Simulation summary

r²SCAN+rVV10 gives monoclinic C3H6BiN9O (P2_1/c, No. 14) a gap slope with pressure of -78.7 meV/GPa, a theoretical gap slope with log volume of 1.61 eV, a theoretical least direct gap slope with log volume of 1.18 eV and a hydrostatic bulk modulus of 20.4 GPa.